{"compound": "amorphous gallium zinc oxide with an atomic Ga:Zn ratio of 1:5", "system": "Zn atom (bonded to 4 O; 3.65 Å from the defect) at an O vacancy holding two H (charge 0; as two H on metals; the missing O was bonded to 1 Ga and 3 Zn; nearest metals Ga at 1.8 Å, Zn at 2.0 Å, Zn at 2.7 Å, Zn at 2.8 Å and Zn at 3.1 Å)", "method": "r²SCAN", "remark": "not checked against measurements; a learned potential made the glass; with the core hole its sign may differ", "initial-state chemical shift of the Zn 1s binding energy from its mean in the defect-free film [eV]": 0.12, "initial-state chemical shift of the Zn 1s XPS binding energy from the same atom's defect-free value [eV]": 0.36}
{"compound": "amorphous In-Zn oxide (In:Zn = 1:3)", "system": "Zn atom (bonded to 3 O; to 4 O without the defect; 2.48 Å from the defect) at an O vacancy (charge 0; the missing O was bonded to 1 In and 3 Zn; nearest metals In at 1.7 Å, Zn at 1.8 Å, Zn at 2.1 Å, Zn at 2.5 Å and In at 3.3 Å)", "method": "r²SCAN", "remark": "not checked against measurements; a learned potential made the glass; it may ionize in a larger cell; with the core hole its sign may differ", "initial-state chemical shift of the Zn 1s binding energy from its mean in the defect-free film [eV]": 0.50, "initial-state chemical shift of the Zn 1s XPS binding energy from the same atom's defect-free value [eV]": 0.71}